Computed values

compound & symmetry & case & functional & remark & result \\
\hline
lapieite (CuNiSbS3) & - & - & r²SCAN's bands fitted to HSE06's (with spin-orbit coupling) & - & band gap of the bands used, in HSE06 with spin-orbit coupling 1.31 eV \\
Hf5Sn2 & Cmcm & - & r²SCAN+rVV10 & - & volume 22.1 Å³ per atom \\
orthorhombic copper zinc silicon selenide (Cu2ZnSiSe4) & #31 & - & r²SCAN+rVV10 with independent particles and HSE06's gap & - & spread of the onset of absorption between polarisations 0.25 eV; electronic permittivity by independent particles 7.32; limiting solar efficiency of a film 500 nm thick 23.0 %; absorption coefficient at 589 nm 2.61 per μm \\
Au4Cd10As & R3m & (0001) surface & DFT-r2SCAN & - & surface energy 0.42 J/m² \\
tetragonal magnesium antimonate (MgSb2O6) & #136 & temperature: 300 & DFT-HSE06 & - & lattice thermal conductivity along c at 300 K by the Boltzmann equation in HSE06 32.16 W/(m K) \\
delafossite copper indium oxide & - & - & DFT-r2SCAN & - & lattice thermal conductivity along a at 300 K by the Boltzmann equation in r2SCAN 26.49 W/(m K); lattice thermal conductivity along b at 300 K by the Boltzmann equation in r2SCAN 26.49 W/(m K); lattice thermal conductivity along c at 300 K by the Boltzmann equation in r2SCAN 37.31 W/(m K); free path beyond which half of the heat is carried at 300 K by the Boltzmann equation in r2SCAN 150.5 nm; mean lattice thermal conductivity with one isotope of each element at 300 K by the Boltzmann equation in r2SCAN 30.86 W/(m K); share of the heat-carrying phonons' scattering that is by four-phonon collisions at 300 K by the Boltzmann equation in r2SCAN 9.6 % \\
cubic ordered ZnSe0.25S0.75 & #215 & - & DFT-HSE06 & - & theoretical least direct gap 3.03 eV; theoretical band gap with spin-orbit coupling 2.97 eV \\
monoclinic BaLaMgRuO6 & #8 & (110) surface plane & DFT-r2SCAN & may be polar & surface energy 1.28 J/m² \\
orthorhombic indium monosulfide & #58 & - & PBEsol-1/2 & - & excess of the least direct gap over the band gap in PBEsol-1/2 0.65 eV \\
6H-perovskite NaBa3Ru2O9 & - & - & DFT-r2SCAN & - & largest atomic moment 1.17 μB; magnetisation 0.00 T; size of the spin polarisation at Fermi level 0.00 %; lead of parallel spins over the best other order -22 meV per magnetic atom \\
trigonal Mg2PbBi2 & #164 & - & optB86b-vdW & - & formation energy -0.16 eV per atom \\
monoclinic Na6Ni3MnSb2O12 & #3 & - & HSE06, on the structure from r²SCAN+U & - & electronic permittivity 3.37 \\
Sc3N2 & R-3m & - & DFT-r2SCAN & - & bulk modulus 123 GPa \\
cubic Y4BiTe3 & #221 & - & a calculation of the electrons' pair interaction (RPA screening on LDA's bands) & - & screened Coulomb repulsion μ 0.24 \\
triclinic Li5Bi2Fe3O10 & #1 & - & r²SCAN+U & - & bulk modulus 73 GPa \\
CuPt2S4 & P2/m & - & r²SCAN, of the electrons alone, at long wavelengths & - & birefringence 1.153; refractive index 4.125 \\